HSE06 predicts that SrMgLaIn (No. 216) has a calculated band gap Eg of 0.00 eV.
r2SCAN gives the neutral Fe vacancy (site 1 of 2) in ZnFePO5 (No. 2) (supercell size: 32 atoms) a total magnetic moment per cell of 4 μ_B and a maximum spin magnetic moment on a single atom of 3.280 μ_B.
PET-MAD-S 1.6 (machine-learned potential) gives AuAgIn4 (No. 123) (remark: without LO-TO splitting) a maximum zone-center phonon frequency (no LO-TO splitting) of 137 cm⁻¹.
LDA gives the (010) surface of Y2Ni3B6 (Cmmm) (12.9 Å film) a workfunction of 3.37 eV.
HSE06 predicts that an atomically thin sheet of C3NH5Br has a calculated largest Eg near the Fermi energy of 5.057 eV and a calculated occupied-unoccupied gap of 5.057 eV.
LDA predicts that Mn2IrSi (110) (No. 216) (4.1 Å thin film) has a net spin moment of 1.90 μ_B/atom.
HSE06 gives MgHg2ZnTe4 (No. 115) a mean atomic volume of 33.3 Å3/atom.
rVV10 gives WReS3Se (No. 8) a near-Fermi-level density of states (DOS, window half-width ≈ 0.2 eV) of 0.484 states/eV per atom.